Calculated properties

We ran transition-state theory on rev-vdW-DF2//r2SCAN+rVV10 on the etch step (*Si)(*SiH)2SiF + H2O(g) → (*SiH)2SiF(OH) + *SiH (H2O breaking the Si-Si back bond) on Si(110), with one H on each top Si atom (1.25 nm² cell) (remark: r2SCAN+rVV10 missed its lab check on barriers; a higher saddle may lie on the way) and found that its log base 10 of the number of barrier crossings per second per open site from the gas at 25 °C and 1 Torr is -15.2, its log base 10 of the number of barrier crossings per second per open site from the gas at 250 °C and 1 Torr is -7.7, its log base 10 of the number of barrier crossings per second per open site from the gas at 600 °C and 1 Torr is -3.5, its log10 of the forward rate constant (s⁻¹) at 25 °C, starting from the adsorbed reactant is -9.4 and its log10 of the forward rate constant (s⁻¹) at 250 °C, starting from the adsorbed reactant is -0.8.
We ran transition-state theory on ωB97M-V//r2SCAN+rVV10 on the reaction Hf-O-H* + GaMe3 → Hf-O-GaMe2* + CH4 (next cycle's ligand exchange; following O-H* + HfCl4 → O-HfCl3* + HCl and then O-HfCl3* + H2O → O-HfCl2(OH)* + HCl and then O-HfCl2(OH)* + H2O → O-HfCl(OH)2* + HCl and then O-HfCl(OH)2* + H2O → O-Hf(OH)3* + HCl; the grafted Hf is bonded to one O and one OH of the surface) on hydroxylated (101) surface of α-cristobalite SiO2, 4.9 OH nm⁻², all single silanols (1.63 nm² cell) (remark: r2SCAN+rVV10 missed its lab check on barriers) and found that its decadic logarithm of the rate per available site in 1/s, from the gas phase over the barrier, at 1 Torr and 100 °C is -1.5, its decadic logarithm of the rate per available site in 1/s, from the gas phase over the barrier, at 1 Torr and 200 °C is -1.3, its decadic logarithm of the rate per available site in 1/s, from the gas phase over the barrier, at 1 Torr and 300 °C is -1.2, its decadic logarithm of the rate per available site in 1/s, from the gas phase over the barrier, at 1 Torr and 400 °C is -1.0, its base-10 logarithm of the rate constant (s⁻¹) at 100 °C, with the adsorbed state as the initial state is 0.4 and its base-10 logarithm of the rate constant (s⁻¹) at 200 °C, with the adsorbed state as the initial state is 2.9.